Simulation summary

* WNbSe2S2 (P-6m2), 2 + 2 superlattice: LDA density of states within about 0.4 eV of the Fermi energy 0.473 states/eV per atom
* ScCoBC (Pmm2), 2/2 superlattice: PBEsol average B nearest-neighbor distance 1.624 Å
* YPd2SiP (I4mm): PBEsol density of states within about 0.4 eV of the Fermi energy 0.376 states/eV per atom
* ZrMnCoPb (F-43m): r2SCAN+rVV10 (remark: not the ground state; doubtful: the cells may be in different spin or electronic states, so their differences needn't come from the stated change) net spin moment 1.13 μ_B/atom
* NbW5 (C2/m): r2SCAN+SOC density of states within about 0.4 eV of the Fermi energy 0.363 states/eV per atom
* ordered Ta0.5Nb0.5RuCoAl (P-4m2), 1/1 superlattice: PBEsol density 9.838 g/cm^3, mean nearest-neighbour (NN) spacing 2.604 Å, lattice parameter a 4.256 Å, unit-cell parameter c 6.038 Å, average distance between Nb and its 8 nearest neighbours 2.612 Å, average distance between Ta and its 8 nearest neighbours 2.606 Å
* Ru2CoNi2Al3 (R3m): HSE06 net spin moment 0.46 μ_B/atom
* Ti4Mo (I4/m): r2SCAN lattice parameter a 7.254 Å, unit-cell parameter c 3.207 Å, density 5.658 g/cm^3, mean nearest-neighbour (NN) spacing 2.665 Å, average distance between Mo and its 8 nearest neighbours 2.665 Å
* AlNbO4 (Fd-3m): TASK electron effective mass m* 3.39 m₀
* AgRuRh2Co2 (Pmm2), 1/1 superlattice: r2SCAN net spin moment 0.95 μ_B/atom
* Ti8VMo (P4/n), 2/2 superlattice: MGGAC computed band-gap energy 0.00 eV
* VPt2Ga (P6_3/mmc): PBEsol cell volume per atom 15.3 Å³ per atom